DFT results

Crystal & Case & Functional & Result \\
\hline
4H-SiC & Si-site Mg, 4H polytype, charge +1, spin 3/2, on the quasi-cubic site of Si, about C3v symmetry, nucleus: Si with 4 C at 1.88 to 1.89 Å, 2.93 Å from the atom with the most spin & hybrid DFT (HSE06) & site spin magnetisation (Voronoi-cell integration) -0.003 electrons; PAW-sphere s spin population of the atom 0.001 electrons; spin-up minus spin-down p occupation in the atom's PAW sphere -0.001 electrons; integrated d spin density inside the atomic PAW sphere -0.001 electrons \\
Si-I & Al–N defect pair (Al$_{\mathrm{Si}}$–N$_{\mathrm{Si}}$), charge -1, spin 1/2, about Cs symmetry, nucleus: Si with 4 Si at 2.35 to 2.36 Å, 3.77 Å from the atom with the most spin & r2SCAN on HSE06 geometries & site spin magnetisation (Voronoi-cell integration) 0.031 electrons \\